| crystal | space group | system | method | remark | result |
|---|---|---|---|---|---|
| BN | F-43m | Co-for-B substitution | DFT (r2SCAN) | - | local moment on the Co atom (charge -1, in its PAW sphere) 2.25 μB |
| zinc-blende AlP | F-43m | interstitial Co | DFT (r2SCAN) | a lower state may be missing | local moment on the Co atom (charge 0, in its PAW sphere) 1.06 μB |
| rutile TiO2 | P42/mnm | interstitial Co | DFT (r2SCAN) | a lower state may be missing | local moment on the Co atom (charge +1, in its PAW sphere) 2.01 μB |
| β-Ga2O3 | C2/m | interstitial Co | DFT (r2SCAN) | a lower state may be missing | local moment on the Co atom (charge +3, in its PAW sphere) 2.99 μB; local moment on the Co atom (charge +2, in its PAW sphere) 2.49 μB; local moment on the Co atom (charge +1, in its PAW sphere) 1.90 μB; local moment on the Co atom (charge 0, in its PAW sphere) 1.18 μB |
| tetragonal ZrO2 | - | interstitial Co | DFT (r2SCAN) | a lower state may be missing | local moment on the Co atom (charge 0, in its PAW sphere) 1.30 μB |
| AlN | - | Co-for-Al substitution | DFT (r2SCAN) | - | local moment on the Co atom (charge -2, in its PAW sphere) 1.85 μB |